Relaxed structures from a DFT study of interstitial H near the interface of Al2O3 on Al0.25Ga0.75N(0001)

They can include metastable forms and reference structures, such as a clean host or a free molecule. Learned potentials proposed many of the starting structures, and made any amorphous part.

A periodic cell (Al71Ga56H5N75O79, charge -1), relaxed in HSE06:
286
Lattice="11.4785 0 0 -0.4415 11.47 0 -0.3357 -0.4538 23.5157" pbc="T T T"
N 3.526 0.893 0.011
N 5.599 3.182 0.058
N 2.562 4.002 0.088
N 10.972 4.793 0.083
N 7.867 5.499 0.093
N 0.822 10.074 0.101
N 0.381 1.677 0.198
N 8.751 2.401 0.167
N 6.945 8.595 0.201
N 6.557 0.162 0.332
N 4.741 6.299 0.255
N 1.757 7.078 0.294
N 10.063 7.834 0.333
N 3.963 9.32 0.287
N 9.134 10.921 0.337
Al 5.197 1.46 0.73
Ga 2.21 2.189 0.691
Ga 10.506 3.015 0.736
Ga 7.372 3.721 0.689
Ga 4.333 4.465 0.765
Ga 1.24 5.242 0.773
Ga 9.604 5.987 0.798
Ga 6.568 6.767 0.799
Ga 2.589 10.632 0.757
Ga 10.977 11.339 0.806
Al 8.304 0.72 0.882
Al 3.501 7.57 0.871
Ga 0.373 8.337 0.867
Ga 8.692 9.089 0.899
Al 5.684 9.835 0.868
N 5.182 1.395 2.678
N 2.165 2.172 2.686
N 10.528 2.971 2.7
N 7.407 3.726 2.694
N 4.324 4.489 2.732
N 1.249 5.299 2.745
N 2.562 10.672 2.725
N 8.252 0.683 2.764
N 9.625 6.01 2.764
N 6.536 6.801 2.754
N 3.405 7.56 2.755
N 0.402 8.302 2.807
N 8.737 9.089 2.819
N 5.671 9.891 2.757
N 10.959 11.372 2.753
Al 6.511 0.184 3.335
Al 3.45 0.936 3.327
Ga 0.378 1.701 3.34
Ga 8.748 2.477 3.344
Ga 5.647 3.195 3.315
Ga 2.555 3.975 3.332
Ga 3.876 9.368 3.345
Ga 10.963 4.746 3.371
Ga 7.846 5.502 3.355
Ga 4.763 6.281 3.351
Al 1.689 7.036 3.374
Ga 10.076 7.801 3.379
Ga 6.964 8.58 3.407
Ga 0.819 10.115 3.39
Ga 9.173 10.889 3.386
N 6.522 0.18 5.238
N 3.405 0.9 5.248
N 0.314 1.723 5.303
N 8.784 2.477 5.308
N 5.645 3.216 5.276
N 2.544 3.977 5.291
N 10.93 4.706 5.336
N 7.814 5.545 5.312
N 4.797 6.314 5.312
N 1.667 7.032 5.274
N 10.036 7.836 5.332
N 3.842 9.387 5.299
N 0.828 10.126 5.339
N 9.174 10.838 5.342
N 6.99 8.563 5.359
Ga -0.087 -0.08 5.948
Ga 8.286 0.681 5.914
Ga 5.176 1.432 5.891
Ga 2.096 2.194 5.935
Al 10.505 2.958 5.936
Ga 7.415 3.734 5.909
Ga 4.318 4.507 5.882
Ga 1.223 5.252 5.944
Ga 9.606 6.025 5.915
Al 6.531 6.805 5.907
Ga 3.43 7.581 5.911
Ga 0.348 8.325 5.927
Al 8.736 9.083 5.925
Ga 5.633 9.87 5.908
Al 2.554 10.633 5.913
N 5.153 1.45 7.842
N 10.489 2.906 7.848
N 4.26 4.499 7.823
N 6.526 6.807 7.797
N 8.748 9.094 7.82
N 2.566 10.61 7.812
N -0.062 -0.05 7.905
N 8.276 0.706 7.873
N 2.05 2.231 7.913
N 7.427 3.704 7.863
N 1.243 5.23 7.919
N 9.612 6.013 7.857
N 3.428 7.624 7.867
N 0.343 8.314 7.875
N 5.581 9.879 7.855
Al 8.736 2.451 8.445
Ga 5.614 3.241 8.432
Ga 4.751 6.297 8.414
Ga 6.955 8.62 8.432
Ga 6.491 0.196 8.493
Ga 3.389 0.925 8.496
Al 0.32 1.69 8.528
Al 2.563 3.975 8.47
Ga 10.899 4.72 8.495
Ga 7.837 5.525 8.463
Ga 1.672 7.057 8.503
Ga 10.055 7.793 8.503
Al 3.852 9.382 8.461
Ga 0.807 10.094 8.515
Ga 9.188 10.883 8.479
N 8.747 2.474 10.325
N 4.755 6.276 10.336
N 5.576 3.281 10.367
N 2.632 3.989 10.377
N 7.8 5.54 10.411
N 6.923 8.701 10.366
N 3.844 9.419 10.358
N 9.199 10.874 10.418
N 6.44 0.213 10.453
N 3.352 0.897 10.46
N 0.279 1.681 10.476
N 10.858 4.7 10.461
N 1.679 7.036 10.477
N 10.054 7.758 10.45
N 0.848 10.043 10.469
Ga 7.377 3.721 10.907
Ga 1.214 5.207 10.884
Ga 8.269 0.684 11.029
Ga 5.101 1.524 11.025
Ga 2.065 2.234 11.04
Al 10.427 2.934 11.021
Al 4.354 4.564 10.998
Ga 6.491 6.869 10.953
Ga 3.482 7.603 10.964
Ga 8.733 9.103 10.995
Al 5.581 9.914 10.983
Ga -0.076 -0.197 11.146
Al 2.539 10.609 11.095
Ga 9.526 6.009 11.181
Ga 0.328 8.268 11.154
H 8.326 0.677 12.56
O 7.266 3.382 12.734
O 1.11 4.998 12.708
O 6.593 7.341 12.716
O 5.322 9.915 12.726
O 4.688 2.046 12.829
O 10.336 3.003 12.834
O 4.659 4.759 12.78
O 3.868 7.496 12.763
O 9.045 8.935 12.811
O 1.854 2.45 12.937
O -0.25 10.63 12.907
O 2.568 10.805 12.889
O 8.993 6.096 13.017
O 0.217 7.867 13.052
Al 5.626 3.389 13.649
Al 0.463 3.545 13.614
Al 8.15 7.626 13.563
Al 8.68 2.872 13.732
Al 5.323 8.291 13.69
Al 3.952 6.07 13.807
Al 0.795 6.362 13.794
Al 4.124 10.715 13.822
Al 10.547 9.184 13.939
Al 3.271 2.162 13.978
Al 1.487 -0.263 14.143
O 8.54 1.269 14.532
O -0.389 5.354 14.617
O 2.373 6.207 14.648
O 0.21 0.916 14.714
O 6.955 8.544 14.747
O 5.395 0.439 14.82
Al 9.324 5.694 14.837
O 4.111 3.459 14.912
O 5.094 6.786 14.899
O 4.233 9.295 14.853
O 2.95 0.73 14.991
O 8.984 3.944 15.045
O 9.584 7.602 14.996
Al 10.021 0.462 15.13
O 6.653 2.922 15.072
O 0.68 9.746 15.137
O 9.419 10.199 15.072
O 0.844 3.367 15.325
Al 6.925 1.091 15.405
O 7.501 5.845 15.557
Al 7.978 9.538 15.834
Al 6.493 7.236 16.006
Al 7.463 4.126 16.193
Al 0.449 1.883 16.303
Al -0.094 4.701 16.349
O 7.176 11 16.338
Al 4.372 0.791 16.416
Al 2.321 6.402 16.426
Al 4.003 9.038 16.545
O 10.21 1.31 16.636
Al 4.26 3.817 16.674
O 2.452 8.168 16.714
O 9.749 5.67 16.812
Al 0.97 9.257 16.802
O 0.731 6.108 16.901
Al 9.652 7.467 16.942
H 1.358 0.769 17.041
O 6.063 1.338 17.021
O 7.982 8.178 16.98
O 5.894 4.363 17.242
O 5.292 7.957 17.209
O 3.666 2.252 17.315
O 3.3 5.214 17.264
O 10.806 8.803 17.318
O 3.921 10.653 17.29
O -0.129 3.298 17.523
O 8.485 3.692 17.654
Al 7.101 0.273 17.875
Al 9.6 2.362 17.909
O 1.552 9.874 18.428
O 8.463 1.035 18.564
Al 9.121 5.2 18.572
O 9.749 7.079 18.846
Al 5.088 7.597 18.936
Al 5.915 4.54 19.049
Al 10.316 9.253 18.994
Al 3.246 2.28 19.126
O 5.917 10.665 19.055
Al 2.954 5.37 19.247
O 8.706 9.998 19.241
Al 4.119 10.531 19.217
O -0.643 10.966 19.229
Al 1.509 -0.054 19.309
O 1.5 1.665 19.282
Al 0.423 3.119 19.345
O 2.203 3.826 19.288
O 4.696 5.935 19.304
O 1.696 6.648 19.33
O 3.745 8.721 19.261
O 3.543 0.458 19.545
O 10.389 2.11 19.487
O 10.685 4.795 19.501
Al 1.937 8.417 19.547
Al 9.803 0.41 19.565
O 4.884 3.193 19.604
O 7.548 5.107 19.583
Al -0.16 6.544 19.662
Al 7.128 9.601 19.73
O 6.505 8.015 19.814
O 0.114 8.443 19.983
O 1.207 11.022 21.121
O 0.556 3.472 21.24
O 3.052 5.146 21.242
O 9.279 0.515 21.302
O 6.739 1.98 21.271
O 4.052 10.47 21.255
O 3.437 2.224 21.374
Al 5.274 2.87 21.437
O 10.833 6.284 21.437
O 2.066 8.528 21.379
Al 3.253 0.345 21.525
O 8.932 3.772 21.493
O 5.818 4.699 21.484
Al 7.606 5.049 21.523
O 7.247 9.67 21.503
Al 10.613 4.448 21.612
O 8.032 6.843 21.616
O 4.854 7.554 21.629
Al 2.258 3.603 21.679
O 10.037 9.183 21.666
Al 0.495 9.457 21.679
Al 8.36 2.042 21.782
Al 6.64 7.992 21.764
Al 4.498 5.824 21.909
Al 3.682 8.889 21.936
Al 9.65 7.442 22.017
Al 8.761 10.384 22.03
H 0.042 1.21 22.694
H 6.238 -0.318 22.823
H 1.41 6.658 22.79

A periodic cell (Al71Ga56H5N75O79, charge -1), relaxed in HSE06:
286
Lattice="11.4785 0 0 -0.4415 11.47 0 -0.3357 -0.4538 23.5157" pbc="T T T"
N 3.511 0.887 0.025
N 5.595 3.172 0.06
N 2.551 3.992 0.106
N 10.976 4.773 0.067
N 7.866 5.484 0.082
N 0.814 10.086 0.08
N 0.375 1.671 0.204
N 8.743 2.388 0.164
N 4.735 6.284 0.23
N 6.946 8.582 0.197
N 6.551 0.156 0.327
N 1.756 7.075 0.285
N 10.067 7.828 0.326
N 3.968 9.324 0.26
N 9.125 10.911 0.335
Al 5.19 1.452 0.732
Ga 2.198 2.177 0.716
Ga 10.499 3.003 0.734
Ga 7.369 3.709 0.688
Ga 4.333 4.457 0.767
Ga 1.233 5.243 0.777
Ga 9.608 5.977 0.783
Ga 6.565 6.754 0.787
Ga 2.583 10.62 0.754
Ga 10.968 11.333 0.806
Al 8.299 0.71 0.885
Al 3.506 7.569 0.85
Ga 0.376 8.344 0.851
Ga 8.692 9.077 0.896
Al 5.685 9.826 0.861
N 5.183 1.387 2.68
N 2.165 2.164 2.699
N 10.529 2.964 2.699
N 7.41 3.718 2.694
N 4.326 4.483 2.732
N 1.251 5.295 2.745
N 6.538 6.791 2.745
N 3.412 7.555 2.74
N 2.564 10.663 2.722
N 8.253 0.675 2.765
N 9.63 6.002 2.753
N 0.407 8.3 2.796
N 8.74 9.08 2.817
N 5.674 9.884 2.751
N 10.959 11.365 2.754
Al 6.514 0.176 3.338
Al 3.453 0.926 3.333
Ga 0.376 1.693 3.347
Ga 8.75 2.47 3.347
Ga 5.65 3.188 3.318
Ga 2.558 3.971 3.337
Ga 4.766 6.276 3.349
Ga 3.88 9.361 3.344
Ga 10.965 4.739 3.371
Ga 7.85 5.495 3.35
Al 1.694 7.035 3.367
Ga 10.083 7.793 3.374
Ga 6.967 8.572 3.403
Ga 0.821 10.11 3.392
Ga 9.175 10.881 3.389
N 6.531 0.173 5.241
N 3.414 0.893 5.253
N 0.322 1.717 5.309
N 8.794 2.47 5.311
N 5.654 3.208 5.28
N 2.553 3.971 5.293
N 10.939 4.7 5.335
N 7.824 5.537 5.309
N 4.806 6.308 5.31
N 1.676 7.027 5.269
N 10.046 7.829 5.329
N 3.85 9.382 5.298
N 0.836 10.121 5.34
N 9.182 10.833 5.344
N 6.998 8.556 5.356
Ga 8.296 0.675 5.921
Ga 5.185 1.424 5.898
Ga 2.106 2.188 5.94
Al 10.514 2.953 5.942
Ga 7.425 3.728 5.913
Ga 4.328 4.501 5.887
Ga 1.232 5.247 5.945
Ga 9.617 6.018 5.917
Al 6.542 6.799 5.905
Ga 3.44 7.576 5.91
Ga 0.358 8.32 5.929
Al 8.745 9.078 5.924
Ga 5.642 9.863 5.912
Al 2.561 10.627 5.919
Ga -0.079 -0.086 5.956
N 4.277 4.492 7.829
N 6.543 6.801 7.795
N 8.761 9.094 7.819
N 2.577 10.604 7.82
N -0.049 -0.054 7.914
N 8.291 0.703 7.881
N 5.167 1.443 7.851
N 2.066 2.225 7.919
N 10.506 2.903 7.854
N 7.444 3.697 7.867
N 1.259 5.221 7.92
N 9.628 6.005 7.859
N 3.443 7.619 7.864
N 0.358 8.309 7.878
N 5.594 9.874 7.86
Ga 5.633 3.234 8.439
Ga 4.767 6.294 8.413
Ga 6.971 8.614 8.435
Ga 6.508 0.191 8.502
Ga 3.402 0.919 8.508
Al 0.336 1.687 8.538
Al 8.757 2.448 8.457
Al 2.579 3.968 8.479
Ga 10.918 4.715 8.508
Ga 7.852 5.519 8.467
Ga 1.689 7.047 8.502
Ga 10.065 7.788 8.498
Al 3.864 9.375 8.466
Ga 0.818 10.089 8.529
Ga 9.201 10.881 8.493
N 8.781 2.472 10.339
N 4.778 6.276 10.332
N 5.605 3.272 10.374
N 2.656 3.98 10.388
N 7.82 5.533 10.415
N 10.063 7.755 10.439
N 6.945 8.696 10.367
N 3.859 9.413 10.363
N 9.215 10.879 10.435
N 6.464 0.208 10.466
N 3.368 0.891 10.475
N 0.304 1.684 10.483
N 10.885 4.698 10.479
N 1.704 7.022 10.469
N 0.857 10.04 10.488
Ga 7.407 3.715 10.919
Ga 1.242 5.199 10.906
Ga 5.121 1.517 11.032
Al 10.462 2.932 11.048
Al 4.383 4.562 10.994
Ga 6.513 6.864 10.958
Ga 3.502 7.594 10.971
Ga 8.756 9.102 11.003
Al 5.601 9.904 10.983
Ga 8.29 0.688 11.051
Ga 2.083 2.231 11.066
Ga 0.343 8.248 11.132
Al 2.554 10.6 11.112
Ga -0.058 -0.184 11.17
Ga 9.547 6.01 11.181
H 8.344 0.725 12.591
O 7.319 3.359 12.747
O 1.176 4.986 12.735
O 6.625 7.34 12.719
O 5.348 9.892 12.722
O 4.717 2.041 12.839
O 4.716 4.768 12.761
O 3.885 7.473 12.77
O 9.084 8.943 12.818
O 10.396 2.978 12.87
O -0.256 10.737 12.95
O 2.599 10.79 12.905
O 1.865 2.437 12.976
O 9.018 6.094 13.014
O 0.218 7.829 12.996
Al 5.67 3.388 13.633
Al 8.184 7.633 13.566
Al 8.74 2.835 13.748
Al 0.505 3.558 13.693
Al 5.344 8.272 13.693
Al 3.967 6.046 13.82
Al 0.827 6.37 13.791
Al 4.167 10.703 13.82
Al 3.301 2.166 13.983
Al 10.603 9.178 13.954
Al 1.087 11.15 14.198
O 8.655 1.271 14.636
O -0.353 5.317 14.603
O 2.388 6.222 14.681
O 5.491 0.404 14.804
Al 9.34 5.688 14.822
O 6.983 8.543 14.753
O 4.128 3.528 14.856
O 5.116 6.772 14.902
O 4.262 9.284 14.855
O 3.045 0.718 15.002
O 0.373 0.849 14.994
O 9.01 3.938 15.046
O 9.626 7.583 14.987
O 0.673 9.574 14.998
O 6.673 2.9 15.076
O 9.454 10.188 15.105
Al 10.135 0.437 15.26
Al 6.999 1.071 15.434
O 0.875 3.33 15.426
O 7.516 5.837 15.525
Al 8.006 9.532 15.851
Al 6.522 7.229 16.006
Al 7.482 4.127 16.173
Al -0.108 4.712 16.341
Al 4.446 0.758 16.357
O 7.213 10.984 16.393
Al 2.296 6.45 16.459
Al 4.009 9.017 16.542
Al 0.527 1.889 16.579
Al 4.292 3.883 16.601
O 2.441 8.213 16.74
O 10.301 1.221 16.812
O 9.743 5.672 16.797
Al 0.985 9.476 16.799
O 0.718 6.096 16.938
Al 9.714 7.474 16.92
H 1.009 11.112 16.869
O 6.093 1.321 17.026
O 8.022 8.154 16.974
O 3.746 2.281 17.173
O 5.905 4.398 17.219
O 5.307 7.937 17.212
O 3.271 5.202 17.281
O 10.853 8.814 17.338
O 3.924 10.645 17.28
O -0.27 3.379 17.53
O 8.46 3.684 17.657
Al 7.084 0.249 17.92
Al 9.56 2.352 17.952
O 1.347 1.57 18.309
O 8.429 1.048 18.626
Al 9.119 5.209 18.553
O 1.7 9.807 18.639
O 9.757 7.056 18.841
Al 3.324 2.282 18.906
Al 5.105 7.558 18.939
Al 5.924 4.526 19.035
Al 10.305 9.214 19
Al 1.513 -0.057 19.129
O 5.841 10.655 19.076
Al 2.949 5.273 19.247
O 8.682 9.991 19.245
Al 3.967 10.504 19.185
O -0.637 10.923 19.23
Al 0.369 3.155 19.262
O 2.187 3.666 19.256
O 4.693 5.894 19.312
O 3.778 8.646 19.325
O 1.696 6.561 19.385
O 3.394 0.55 19.462
O 10.437 2.062 19.498
O 10.677 4.771 19.524
Al 9.804 0.366 19.558
O 4.866 3.167 19.555
O 7.551 5.098 19.578
Al 1.953 8.335 19.6
Al -0.164 6.528 19.678
Al 7.084 9.605 19.732
O 6.524 7.991 19.814
O 0.099 8.392 20
O 1.567 -0.315 21.081
O 0.574 3.404 21.191
O 3.062 5.063 21.207
O 3.943 10.513 21.182
O 9.272 0.5 21.297
O 6.721 1.96 21.262
O 3.434 2.203 21.417
Al 5.255 2.845 21.435
O 10.829 6.248 21.448
O 2.04 8.558 21.408
O 8.929 3.74 21.481
O 5.815 4.666 21.461
Al 7.609 5.03 21.516
O 7.215 9.668 21.507
Al 3.18 0.372 21.551
Al 10.618 4.406 21.593
O 8.038 6.826 21.616
O 4.849 7.543 21.63
Al 0.477 9.523 21.637
Al 2.257 3.555 21.72
O 10.019 9.183 21.652
Al 8.344 2.018 21.777
Al 6.643 7.974 21.758
Al 4.495 5.802 21.878
Al 3.679 8.904 21.899
Al 9.659 7.432 22.008
Al 8.739 10.372 22.027
H 0.045 1.194 22.7
H 6.247 -0.312 22.818
H 1.395 6.659 22.782
